First-principles data

ScAgGe (P-62m, No. 189)
functional: r²SCAN
mean atomic volume: 18.4 Å³ per atom

trifluorosilanol (Pc, No. 7)
functional: HSE06
calculated direct gap E_g^dir: 9.63 eV

AgSnTeI (P3m1, No. 156)
functional: r²SCAN
magnetic moment: 0.00 Bohr magnetons per atom

Tl2Zn3SeS4 (R3m)
functional: HSE06
calculated direct gap E_g^dir: 1.91 eV